{"formula": "Rh(cyclo[CH2CH2CHCHCH2CHCHCH])Cp adsorbed on Rh(100)", "xc": "RPBE//rev-vdW-DF2", "remark": "the same calculation in rev-vdW-DF2 missed its lab check; an adsorbate's ring lies on the surface, and has nearly left its metal", "E_form (ref. Rh(s), CH₄(g), H₂(g)) [eV]": 15.70}